Q: What does rev-vdW-DF2 give for the bond-breaking step that turns adsorbed COH into adsorbed CO plus hydrogen adatom on Ni/Si-terminated NiSi(111) (remark: this method missed its lab check)?
A: The barrier height from the adsorbed reactant to the transition state is 0.48 eV.

Q: What does HSE06-D3(BJ)//r2SCAN+rVV10 give for the reaction AsH3(g) → AsH2* + H* (dissociative adsorption) at two neighbouring atoms of a step's edge (bare Si and bare Si) on otherwise hydrogen-covered silicon (001)-(2×1) surface with SB steps in the nonrebonded configuration (lateral cell area of 4.73 nm²) (remark: r2SCAN+rVV10 missed its lab check on barriers; a spin crossing wasn't calculated)?
A: The activation barrier relative to the adsorbed state is 0.07 eV, the ΔE‡ measured from the infinitely separated reactants is -0.84 eV and the reverse activation energy is 1.91 eV.

Task: estimate the DFT-PBEsol result for wurtzite Al₀.₇₅Sc₀.₂₅N:Si with 6.25% cation-site substitution and 2.08% of cation sites vacant for charge compensation ((0001) epitaxial film, -1% biaxial strain, alloy modeled by one Al₃₂Sc₁₂Si₃N₄₈ SQS) (remark: not checked against measurements).
Answer: piezoelectrically stiffened longitudinal sound velocity along the c axis 9.08 km/s

Q: What does B2GP-PLYP-D3(BJ)//ωB97X-D3(BJ) give for HfCl₂⁺ formation from gas-phase HfHCl₂ (e⁻ + HfHCl₂ → HfCl₂⁺ + H + 2e⁻) (remark: not checked against measurements)?
A: The thermodynamic threshold energy at 0 K is 10.44 eV.

Q: What does rev-vdW-DF2 give for the surface reaction Ir(CH₂CHCH₂)₃* → Ir(CH₂CHCH₂)₂(CH₂CHCH)* + H* on the Si-terminated IrSi(011) surface (axes b < a < c) (remark: this method missed its lab check)?
A: The barrier height from the adsorbed reactant to the transition state is 0.99 eV and the transition-state energy referenced to the vapour-phase reactant is -1.30 eV.

Q: What does LAK on r2SCAN geometries give for an In atom (bonded to 6 O; 3.99 Å from the defect) at an O vacancy holding two H (charge +2; as one H on metal and a hydroxyl; the missing O was bonded to 2 In and 2 Zn; nearest metals Zn at 1.8 Å, In at 2.1 Å, In at 2.4 Å, Zn at 3.0 Å and Ga at 3.4 Å) in non-crystalline In–Ga–Zn oxide with [In]:[Ga]:[Zn] = 1:1:2 (remark: such values missed their lab check, which had only other elements; a learned potential made the glass)?
A: The indium-115 quadrupolar coupling C_Q is 310 MHz.

Task: estimate the LAK + Boltzmann transport with a constant mean free path result for Ti₆Ge₅ [Ibam, #72] (relaxed using the r2SCAN functional, c the shortest axis and b the longest) (remark: the same calculation in r2SCAN missed its lab check; the mean Hall coefficient's sign depends on the scattering that is assumed; so anisotropic that a polycrystal's value can lie far from the mean).
Answer: low-field ordinary Hall constant at 295 K for a field applied along the a direction (positive if hole-like) 2.36 ×10⁻¹⁰ m³/C, ordinary Hall effect (OHE) coefficient in a weak b-axis magnetic field at 295 K (negative for electrons) -0.138 ×10⁻¹⁰ m³/C, 295 K low-field ordinary Hall coefficient (B along c, electrons negative, holes positive) -3.67 ×10⁻¹⁰ m³/C and ordinary ⟨RH⟩ (295 K, B → 0, orientation average) -0.483 ×10⁻¹⁰ m³/C

Task: estimate the DFT-PBEsol result for polar orthorhombic (Pca21) ZrO2 with La on 12.5% of the cation sites and Nb on 12.5% of the cation sites (stress-free, one quasi-random Zr24La4Nb4O64 cell) (remark: not checked against measurements; the polar phase is strongly distorted).
Answer: computed VBM–CBM gap (counting any defect levels) 3.23 eV

Q: What does r2SCAN+rVV10 give for a free-standing (110) slab of tetragonal (P42/nmc) ZrO₂ with 6 cation layers (reference cell for hkl: 3.6 × 3.6 × 5.2 Å, adsorbate loading per face: 1 HF per 26 Å²) (remark: not checked against measurements; it may have no barrier to the lower form; only metastable)?
A: The average bond length in cation layer 1 from the surface (averaged over both surfaces) is 2.124 angstrom, the average bond length in cation layer 2 from the surface (averaged over both surfaces) is 2.175 angstrom and the average bond length in cation layer 3 from the surface (averaged over both surfaces) is 2.153 angstrom.

Task: estimate the DFT-r2SCAN result for a Zn atom (bonded to 4 O; 3.41 Å from the defect) at an O vacancy (charge +2; the missing O was bonded to 3 In and 1 Zn; nearest metals Zn at 2.1 Å, In at 2.2 Å, In at 2.5 Å, In at 2.7 Å and Zn at 3.4 Å) in amorphous indium-zinc oxide (1:1 In:Zn) (remark: not checked against measurements; a learned potential made the glass; without the cell's charged background, about 0.2 eV higher per unit of positive charge; with the core hole its sign may differ).
Answer: initial-state chemical shift of the Zn 1s binding energy from its mean in the defect-free film 0.37 eV and Zn 1s BE shift (initial state only, same atom, defective minus pristine) 0.12 eV

Q: What does DLPNO-CCSD(T)/CBS//B3LYP-D4 plus ωB97M-V/SMD solvation give for aqueous Si-O scission with F⁻ as the etching species (Si(OSiH₃)₂(OH)-OH cluster for SiO₂) (1 M etchant, 3 more waters treated explicitly, associative channel, distinct from the lowest-lying path found) (remark: this method missed its lab check)?
A: The Gibbs free energy barrier at 25 °C (largest rise from the reactants or any preceding minimum) is 98.2 kJ/mol.

Q: What does B2GP-PLYP-D3(BJ)//ωB97X-D3(BJ) give for the removal of one oxygen atom from an isolated AsO₂(OH) molecule to leave AsO(OH) (remark: not checked against measurements)?
A: The bond dissociation energy at 0 K is 2.81 eV.

Task: estimate the r2SCAN+rVV10 result for the reaction Al* + 3 F* + 3 HNMe2(g) → Al vacancy + Al(NMe2)3(g) + 3 HF(g) at a top Al atom (originally bonded to 3 O and 3 F) on fluorine-passivated α-Al₂O₃(0001) with 15.3 fluorine atoms per nm² (A = 1.37 nm² per surface cell) (remark: this method missed its lab check on which materials etch; the last uptake includes an O atom's return to its site).
Answer: overall ΔE per removed atom 8.03 eV

Task: estimate the LDA on r2SCAN+rVV10 geometries result for N on the O sublattice at the 180° domain boundary on (010) in polar orthorhombic Hf₀.₅Zr₀.₅O₂ (Pca2_1, No. 29) (with the tetragonal pattern kept and the polar layers in register, cations ordered in planes that alternate along c, at -2% biaxial strain across the polar axis, charge -1, defect at (0.25, 0.75, 0.25) of the non-polar parent's cell, 3-fold O site, one defect per 53 Å² of wall, wall moving with oxygen staying in its cation tetrahedron) (remark: not checked against measurements; the periodic cell distorts the wall's potential step; a lower state, in which the wall leaves or distant rows reverse, isn't counted; corrected for a drift in the clean cell's energy; no true barrier, as the top lies below an end in this method; uncorrected for its images' field, which can attract the wall).
Answer: Ea for the wall step through the defect, easier direction -0.015 eV and activation energy of the single wall step that crosses the defect, taken in the harder direction 0.325 eV

Task: estimate the LAK on r2SCAN geometries result for an O atom (bonded to 2 In and 2 Zn; 3.75 Å from the defect) at interstitial H (charge -1; as H on metal; nearest metals Ga at 1.6 Å, Zn at 1.8 Å, Zn at 2.9 Å, Ga at 3.1 Å and Zn at 3.5 Å) in amorphous InGaZnO₄ (remark: such values missed their lab check; a learned potential made the glass; usually not the lowest form at this charge; includes a lasting rearrangement of the glass).
Answer: nuclear quadrupole coupling constant C_Q of ¹⁷O -3.07 MHz

Q: What does a collision-limit estimate on r2SCAN-D4//PBE0-D3(BJ) give for the gas-phase reaction NbCl5(NMe3) → NbCl5 + NMe3 (remark: not checked against measurements)?
A: The log10 of an upper bound on the high-pressure rate constant in s⁻¹ at 200 °C is 10.2, the log10 of an upper bound on the high-pressure rate constant in s⁻¹ at 300 °C is 11.8 and the log10 of an upper bound on the high-pressure rate constant in s⁻¹ at 400 °C is 12.8.

Q: What does r2SCAN ΔSCF on r2SCAN+rVV10 geometries give for a C atom (in C2H6N; bonded to 3 H and N; one of 2 alike) of the adsorbed product of the step Hf(NMe2)4 → Hf(NMe2)3* + NMe2* on clean m-HfO₂(1̄11) (coverage 0.76 × 10¹⁴ cm⁻²) (remark: not checked against measurements; the product may have lower forms)?
A: The C 1s CLS vs. the C site with one N and 3 H as bonded neighbours in gas-phase TDMAHf is -1.10 eV, the initial-state contribution to the C 1s core-level shift relative to C bonded to 3 H and N in gas-phase Hf(NMe2)4 is -0.02 eV and the C 1s final-state shift referenced to C bonded to 3 H and N in gaseous TDMAHf is -1.08 eV.

Task: estimate the transition-state theory on rev-vdW-DF2//r2SCAN+rVV10 result for HfCl4 adsorbed on a full inhibitor layer of ethanol (bound by EtOH → C2H5O* + ½ H2; 4.7 per nm²), less one molecule per cell, on pristine Cu(111) (slab cell with a surface area of 1.48 nm²) (remark: not checked against measurements; includes a rearrangement of the surface; the inhibitors move aside, over an unknown barrier; with estimated vibrations).
Answer: Arrhenius desorption activation energy of the intact molecule at 250 °C 2.05 eV, common logarithm of k_des in s⁻¹ for the molecularly adsorbed species leaving intact at 150 °C -7.6, common logarithm of k_des in s⁻¹ for the molecularly adsorbed species leaving intact at 250 °C -2.9 and common logarithm of k_des in s⁻¹ for the molecularly adsorbed species leaving intact at 350 °C 0.3

Task: estimate the HSE06 ΔSCF on r2SCAN geometries result for interstitial As in CuAu-I ordered InGaAs2 [P-4m2] (In and Ga in alternate (001) planes (the real alloy is mostly random), charge +1, atom: Ga with 3 As at 2.33 to 2.39 Å, part of the defect) (remark: such values missed their lab check, which had only other elements; one k-point can split like atoms by about 0.3 eV).
Answer: Ga 2p BE shift vs. pristine crystal 0.47 eV

Q: What does ωB97M-V//ωB97X-D3(BJ) give for gaseous Ru(Me-amd)(CO)2 (name: dicarbonyl(N,N'-dimethylacetamidinato)ruthenium)?
A: The Ru 4d contribution to the orbital occupied by the extra electron at the optimized anion geometry is 76 %, the Ru 5s contribution to the orbital occupied by the extra electron at the optimized anion geometry is 19 % and the root-mean-square orbital radius r_rms of the excess electron (relaxed anion) is 1.4 angstrom.

Task: estimate the non-spin-polarized r2SCAN+rVV10//rev-vdW-DF2 in VASP result for splitting of AlH(CH₃)F* into Al(CH₃)F* and H* on the Al₃Ti(110) facet (remark: the same calculation in rev-vdW-DF2 missed its lab check; these minima needn't be the lowest).
Answer: forward reaction barrier relative to the local minimum directly before the TS 0.390 eV and reverse activation barrier from the local minimum immediately after the transition state 0.122 eV

Task: estimate the LAK on r2SCAN geometries result for Ti-substituted InGaZnO₄ (R3m, 25% of the Ga sublattice, 3.1×10²¹ cm⁻³) (host crystal with unmixed Ga and Zn layers at its undoped r2SCAN lattice constants, regularly spaced neutral dopants, without spin-orbit effects) (remark: not checked against measurements; dopant states pin the Fermi level, so the carrier count is an estimate).
Answer: mean energy of the second-lowest minority-spin Ti d level in the conduction band (above the valence band edge) 4.46 eV, bottom of the second-lowest minority-spin Ti d level in the conduction band (above the valence band edge) 4.19 eV, top of the second-lowest minority-spin Ti d level in the conduction band (above the valence band edge) 4.77 eV, filling of the second-lowest minority-spin Ti d level in the conduction band 0.0 % and share on Ti of the second-lowest minority-spin Ti d level in the conduction band 77 %

Task: estimate the r2SCAN-D4//ωB97X-D3(BJ) result for the dissociative attachment process e + ScH₂ → H + ScH⁻ in the gas phase (remark: not checked against measurements).
Answer: thermodynamic threshold energy at 0 K 2.07 eV

Q: What does HSE06 on r2SCAN geometries give for 3C-SiC (space group F-43m) with 1.56% of the C atoms replaced by Te (7.6×10²⁰ cm⁻³) (periodic neutral impurities, r2SCAN lattice of the undoped host, spin-orbit coupling neglected) (remark: not checked against measurements)?
A: The conduction band edge shift ΔEc on doping (lowest split level) is -0.539 eV, the Bloch spectral weight of the lowest-lying level of the split CB edge is 31 %, the ΔE of the second-lowest split CBM level (doped minus undoped) is -0.008 eV and the spectral weight of the first excited sublevel of the split conduction band minimum (CBM) is 66 %.